HSE06 run on Ga at the Si site near the Si₃N₄-on-Al₀.₂₅Ga₀.₇₅N polar-face interfaces, 1.7 Å inside a-Si₃N₄, from interface 1, the metal face (0001) of Al₀.₂₅Ga₀.₇₅N against Si₃N₄, at a 4-fold N-coordinated site (remark: one site in one model; this method missed its lab check) finished: (0/-1) charge transition level above the VBM of Al₀.₂₅Ga₀.₇₅N = 1.01 eV, energy from the 0/-1 defect transition level up to the Al₀.₂₅Ga₀.₇₅N CBM = 2.71 eV, E_t − E_v (0/-1), a-Si₃N₄ = 0.34 eV, E_CBM(a-Si₃N₄) − ε(0/-1) = 4.10 eV
HSE06 run on Ga vacancy near the interface of SiO₂ on polar Al₀.₂₅Ga₀.₇₅N, 0.8 Å into the Al0.25Ga0.75N from interface 1, the metal face, (0001), of Al0.25Ga0.75N against SiO2, at a site bonded to 3 N + 1 O (remark: one site in one model; a metastable level; includes a wider rearrangement of the stack; not converged with the cell's size; this method missed its lab check) finished: (0/-1) charge transition level above the VBM of Al₀.₂₅Ga₀.₇₅N = 2.14 eV, energy from the 0/-1 defect transition level up to the Al₀.₂₅Ga₀.₇₅N CBM = 1.58 eV, E_t − E_v (0/-1), a-SiO₂ = 3.11 eV, E_CBM(a-SiO₂) − ε(0/-1) = 4.36 eV, (-1/-2) charge transition level above the VBM of Al₀.₂₅Ga₀.₇₅N = 2.19 eV, energy from the -1/-2 defect transition level up to the Al₀.₂₅Ga₀.₇₅N CBM = 1.53 eV
HISS run on Ga dangling bond (backed by three N) with added NH2 near the interface of Al2O3 on Al0.25Ga0.75N(0001), 0.8 Å inside Al₀.₂₅Ga₀.₇₅N from interface 1, Al₂O₃/Al₀.₂₅Ga₀.₇₅N on the (0001) Ga face (remark: one site in one model; a lower structure may be missing; the passivant also bonds to other atoms; its depth differs with its charge; the same calculation in HSE06 missed its lab check) finished: (+2/0) charge transition level above the VBM of Al₀.₂₅Ga₀.₇₅N = 1.09 eV